the unimolecular decomposition of the free FeOBr cation to O + FeBr⁺ was studied in ωB97M-V//ωB97X-D3(BJ) (remark: not checked against measurements; unsure, as CCSD(T) disagrees; the double hybrid and the other functionals disagree), where its E_diss at 0 K equals 1.88 eV.
Within transition-state theory on optB88-vdW//r2SCAN+rVV10, the reaction Ru(EtCp)(NC4H4) → Ru(EtCp)* + NC4H4* (Ru(EtCp)(NC4H4) = (ethylcyclopentadienyl)(pyrrolyl)ruthenium) at a full inhibitor layer of aniline (bound by aniline → C6H6N* + ½ H2; 1.9 per nm²), less one molecule per cell, on clean (0001) facet of Ru (surface cell area 1.57 nm², p = 10 Pa) (remark: not checked against measurements; with estimated vibrations) is found to have an Arrhenius activation energy for reaction from the adsorbed state (250 °C) of 0.77 eV, a decadic logarithm of the rate coefficient in s⁻¹ for reaction out of the adsorbed state at 250 °C of 5.7, a log10 of the reverse rate constant in s⁻¹ at 250 °C of 10.9 and a log10 of the gross forward rate per site in s⁻¹ at 250 °C, not corrected for the reverse reaction of 4.1.
Within TASK, a Si dangling bond (backed by three N) with added S near the interface of SiO2 on Si3N4 (at a depth of 2.0 Å in amorphous Si3N4 from interface 1) (remark: one site in one model; shallow levels aren't counted; a lower structure may be missing; the passivant also bonds to other atoms) is found to have a lowest-formation-energy charge state with the Fermi level at the valence band edge of amorphous Si3N4 of 1 e and a thermodynamically stable charge state for EF at the a-Si3N4 CBM of -1 e.
Within PBEsol, zinc-blende Al0.83Sc0.17N with charge-compensating vacancies on 4.17% of the cation sublattice and 4.17% of the N sublattice (σ = 0, single SQS configuration, Al38Sc8N46) (remark: not checked against measurements) is found to have a ΔE vs. wurtzite (B4) of 69.8 meV per formula unit.
A Ta substitutional on Zn in ZnO (zinc monoxide) (defect charge +3, concentration 1e20 cm⁻³, carrier-phonon scattering not included) was studied in HSE06 (partly with r2SCAN force constants) + T-matrix and Boltzmann transport (remark: the same calculation in r2SCAN missed its lab check on dopants that give free carriers; the defect's scattering is probably a little low; the longest shear waves are probably too slow), where its mean phonon scattering rate at 0.5 THz due solely to defect-induced IFC changes equals 0.43 ns⁻¹ and its mean phonon scattering rate at 1 THz due solely to defect-induced IFC changes equals 4.7 ns⁻¹.
the gas-phase ligand exchange SiH2I2 + BH3 → SiH3I + BH2I was studied in PBE0-D3(BJ)//ωB97X-D3(BJ) (remark: not checked against measurements), where its activation enthalpy at 298 K relative to the separated reactants on the singlet surface equals 16.3 kJ/mol.
the gas-phase reaction Ti(OEt)4 + H2S → Ti(OEt)3(SH) + EtOH was studied in transition-state theory on CCSD(T)//PBE0-D3(BJ) (remark: not checked against measurements; the saddle lies below the separated products; the barrier from the reactants' complex may be much higher), where its log10 of the rate per molecule in s⁻¹ at a co-reactant partial pressure of 100 Pa and 200 °C equals -1.6, its log10 of the rate per molecule in s⁻¹ at a co-reactant partial pressure of 100 Pa and 300 °C equals -1.0 and its log10 of the rate per molecule in s⁻¹ at a co-reactant partial pressure of 100 Pa and 400 °C equals -0.6.
Within RPBE//PBE0-D3(BJ), the gas-phase reaction Al(MeCp)(CH3)2 → AlH(CH3)2 + cyclo[C(CH2)CHCHCHCH] (remark: the same calculation in ωB97M-V missed its lab check) is found to have a molar reaction enthalpy at 298 K of 140.8 kJ/mol.